First-principles data

Task: estimate the r2SCAN+rVV10 result for ZrO2 in the monoclinic P21/c phase with cation-site fractions of 6.25% Ga and 6.25% Sc and a compensating O-site vacancy fraction of 3.12% (zero stress, one Zr28Ga2Sc2O62 special quasirandom structure (SQS)).
Answer: CN_eff(Ga) 5.3, average bond distance of Ga to its bonded neighbors 1.980 Å, CN_eff(Zr) 6.5, average bond distance of Zr to its bonded neighbors 2.132 Å, CN_eff(Sc) 6.7 and average bond distance of Sc to its bonded neighbors 2.156 Å

Task: estimate the r2SCAN+rVV10 result for SiH2Cl2 on bare wurtzite-structured ZnO(10-10) (molecularly adsorbed at 0.75 per nm²) (remark: not checked against measurements; partly dissociated, with a bond stretched by over 18%; a bond of the surface opens).
Answer: adsorption energy E_ads (negative = exothermic) -2.71 eV

Q: What does PBE0-D3(BJ) on r2SCAN+rVV10 geometries give for the reaction Si-O + H2O → Si-OH + H-O of one molecule with one Si-O bond in organosilica glass (SiCOH) with Si:CH3 = 3:1 (model composition Si30C10O55H30) (min. found across such bonds) (remark: the same calculation in r2SCAN+rVV10 missed its lab check on reaction energies; the glass is a bond-switching model)?
A: The reaction energy ΔE referenced to the isolated molecule and the bare glass, negative if favorable is -0.72 eV.

Task: estimate the transition-state theory on optB88-vdW//r2SCAN+rVV10 result for the reaction Ta(NMe2)5 → Ta(NMe2)4* + NMe2* (Ta(NMe2)5 = pentakis(dimethylamido)tantalum) at a full inhibitor layer of acetylacetone (enol) (bound by Hacac → C5H7O2* + ½ H2; 2.5 per nm²), less one molecule per cell, on pristine Ru(0001) (1.57 nm² slab cell, gas phase at 10 Pa) (remark: not checked against measurements; with estimated vibrations).
Answer: log10 of the rate constant from the adsorbed state in s⁻¹ at 250 °C -14.9

Q: What does LC-ωPBE-D3(BJ)/SMD//B3LYP-D4 give for the aqueous reaction NH3 + SiF2(OH)(OSiH3) → SiF2(OH)(NH2) + SiH3(OH) (undissociated molecules at 1 mol/L in pure water, no explicit solvent) (remark: checked against only a few measurements)?
A: The change in Gibbs energy on reaction at 25 °C is 36.0 kJ mol⁻¹.

Q: What does r²SCAN give for interstitial Cl in amorphous In-Zn oxide (In:Zn = 1:3) (Fermi level at the conduction band minimum, against ½Cl2) (remark: a learned potential made the glass; not checked against measurements)?
A: The standard deviation of the formation energy over sites, charge state -1 is 0.22 eV.

Task: estimate the HSE06 (partly with r2SCAN force constants) + T-matrix and Boltzmann transport result for the gallium monovacancy (V_Ga) in Ga1 In1 O4 Zn1 (R3m, rhombohedral) (ordered structure, charge state -3, phonon-carrier scattering neglected, directionally averaged) (remark: the same calculation in r2SCAN missed its lab check on dopants that give free carriers; the defect's scattering is probably a little low; the real, disordered material conducts heat much less well; a lower structure may have been missed; this charge state may not be the stable one).
Answer: kL (300 K, defect conc. 1e17 cm⁻³) 25.4 W/m·K, phonon thermal conductivity at 300 K and a defect density of 1 × 10¹⁸ cm⁻³ 25.2 W/m·K, 300 K lattice thermal conductivity at a defect density of 1E19 cm-3 24.0 W/m·K, κph (T = 300 K, N_def = 1 × 10²⁰ cm⁻³) 17.8 W/m·K and phonon heat conductivity for 1 × 10²¹ defects per cubic centimeter at 300 K 8.69 W/m·K

Task: estimate the LC-ωPBE-D3(BJ)/SMD//B3LYP-D4 with no outer waters result for the aqueous conversion of [Cu(C7H5O2)(H2O)2] (T-shaped, singlet, ligand bound by 1 carboxyl O) to [Cu(C7H5O2)(H2O)] (linear, singlet, ligand bound by 1 carboxyl O) (balanced by liquid water; ligand, in any protonation state: benzoate) (remark: not checked against measurements).
Answer: Gibbs energy change under standard-state conditions at 25 °C -7.3 kJ mol⁻¹

Q: What does rev-vdW-DF2//r2SCAN+rVV10 give for the removal of one surface atom as H2O(g) on OH-terminated a-SiO2 with 1.4 HCl/nm² adsorbed (rearranged structure) (periodic surface cell, 1.45 nm² in area) (remark: not checked against measurements; a rebuilt layer, which a real surface needn't reach; an upper bound; one patch of a glass that a learned potential made)?
A: The energy cost of removal at the easiest site found, with any ligands abstracted from the surface is 0.86 eV.

Task: estimate the r2SCAN-D4//ωB97X-D3(BJ) result for the gas-phase DI process e⁻ + MoBr2(CO)3 → 2e⁻ + MoBr2(CO)2⁺ + CO (remark: not checked against measurements; a ground state's spin is unsure).
Answer: thermodynamic threshold energy at 0 K 9.47 eV

Task: estimate the RPBE result for the lanthanum adatom on the Si termination of ThSi2-type LaSi2(101) (unreconstructed) (remark: not checked against measurements; its lowest form is Si vacancy plus Si adatom plus La adatom; a lower form of the defect may exist; another, rearranged cut of this plane is lower; this ideal face wouldn't be stable in equilibrium).
Answer: effective formation energy for the stoichiometric composition of the bulk at 300 °C, relative to that bulk -0.17 eV

Task: estimate the transition-state theory on optB88-vdW//r2SCAN+rVV10 result for MoOCl4 adsorbed on a full inhibitor layer of ethanol (bound by EtOH → C2H5O* + ½ H2; 6.7 per nm²), less one molecule per cell, on clean TiN (100) facet (1.78 nm² of surface per supercell) (remark: not checked against measurements; with estimated vibrations).
Answer: Arrhenius activation energy for molecular desorption (400 °C) 2.39 eV, log10 of the rate coefficient for molecular desorption in s⁻¹ at 250 °C -4.2, log10 of the rate coefficient for molecular desorption in s⁻¹ at 400 °C 1.0 and log10 of the rate coefficient for molecular desorption in s⁻¹ at 550 °C 4.2

Q: What does ωB97M-V/SMD//B3LYP-D4 give for the intermediate in the aqueous cleavage of the Si-O bond of SiH3-OSiH3 (a cluster model of hydrogen silsesquioxane) by HF2⁻ (3 further explicit waters, etchant at 1 mol/L, associative path; at this point: adduct)?
A: The Si-O WBO (bond to leaving group) is 0.49, the IAO atomic charge at the Si centre is 1.03 e, the partial charge on the leaving oxygen from intrinsic atomic orbital analysis is -1.03 e and the WBI(Si–F, new bond) is 0.37.

Task: estimate the PBE0-D3(BJ) result for the gas-phase reaction Pt(PMe3)3 → Pt(PMe3)2 + PMe3.
Answer: r(Pt-P), leaving ligand, reactant geometry 2.251 Å, cumulative Wiberg-Mayer bond order of the leaving ligand to the remaining fragment 0.55, relaxed stretching force constant of the bond being broken 186 N/m, Bader charge of the leaving ligand in the reactant 0.18 e and electronic dissociation energy with fragments kept at their geometries in the reactant 194 kJ mol⁻¹

Task: estimate the ωB97M-V//ωB97X-D3(BJ) result for the gas-phase dissociation Ti(C5Me5)(OMe)2⁺ → Ti(C5Me5)(OMe)⁺ + OCH3 (remark: not checked against measurements).
Answer: dissociation energy (T = 0 K) 3.91 eV

Q: What does r2SCAN+rVV10//rev-vdW-DF2 give for Al(CH3)2* + WOCl4* → Al(CH3)2Cl* + WOCl3* on W(110) (remark: this method puts whole depositions too far uphill)?
A: The reaction energy with each species adsorbed separately is -0.87 eV.